Calculated properties

AlW₂Ti₂C₃ (P6₃/mmc, no. 194) | r2SCAN meta-GGA | D_calc 9.26 g/cm^3 | cohesive energy E_c 6.93 eV per atom | density of states at the Fermi level 0.335 per eV per atom
AlNiBO₄(010) surface (Pnma, no. 62) | r²SCAN+U | IP 5.3 eV
Heusler InMnNi₂(110) surface | RPBE | ΔE_C (RPBE) 1.80 eV | ΔE_O (RPBE) 0.01 eV | difference in energy of adsorption (C minus O) at the GGA-RPBE level 1.80 eV
Ga₂Fe(100) surface (P4/mmm, no. 123) | r2SCAN meta-GGA | electron work function 4.2 eV